{"compound": "Sn₃Ba₂O₈", "space_group": "C2/m, monoclinic", "system": "(100) slab, Ba termination above O, from the bulk band edges", "method": "HSE06", "E_vac − E_CBM [eV]": 0.07}
{"compound": "KCl", "system": "pair of cation and anion vacancies (Schottky defect)", "method": "r2SCAN", "formation energy with the defects far apart and fully ionised [eV]": 2.33}
{"compound": "NaYPO₄F", "space_group": "C2/m, monoclinic", "system": "Vac_{O} defect, site 4i at 0.24 0 0.99", "method": "HSE06", "transition level ε(0/2+) measured from the VBM [eV]": 3.36, "transition level ε(0/2+) measured down from the CBM [eV]": 4.16, "transition level ε(2-/0) measured from the VBM [eV]": 6.79, "transition level ε(2-/0) measured down from the CBM [eV]": 0.73}
{"compound": "SnMg₂GeP₄", "space_group": "I-4, tetragonal", "system": "Vac_{Ge} defect", "method": "HSE06", "remark": "further charges may be stable", "transition level ε(0/2+) measured from the VBM [eV]": 0.55, "transition level ε(0/2+) measured down from the CBM [eV]": 1.73, "transition level ε(2-/0) measured from the VBM [eV]": 1.85, "transition level ε(2-/0) measured down from the CBM [eV]": 0.42}
{"compound": "bixbyite In₂O₃", "system": "Sb hopping between interstitial positions, q=+3", "method": "r2SCAN", "remark": "In r2SCAN a form with the displaced host atom further from the guest, or the host further rearranged, lies up to 0.4 eV below the lowest compact form; this method missed its lab check", "E_m (3D) [eV]": 1.33}
{"compound": "GaNiAg₂F₇ weberite", "system": "(011) slab, 2 F (out of 3 F) termination above F, from the bulk band edges", "method": "HSE06", "VBM depth below vacuum [eV]": 8.34}
{"compound": "SnIn₂CaO₆", "space_group": "R3, rhombohedral", "system": "(11-20) slab, O termination above O, O and CaIn₂Sn, from the bulk band edges", "method": "r2SCAN", "VBM depth below vacuum [eV]": 6.99}
{"compound": "quartz-type BAsO4", "space_group": "P3121", "system": "As on B's site", "method": "r2SCAN with HSE06 band edges", "remark": "further charges may be stable", "E_ZPL (electron capture, initial charge +2) [eV]": 3.66, "lattice reorganization energy λ (e⁻ capture, initial q = +2) [eV]": 1.74, "⟨ħω⟩ (e⁻ capture, initial q = +2) [meV]": 64, "lower-bound Huang-Rhys factor for capture of an electron by the defect with charge +2": 27.1, "configuration-coordinate crossing-point barrier for electron capture by the +2 charge state [eV]": 0.53, "luminescence peak if a centre of charge +2 captures an electron radiatively [eV]": 1.92}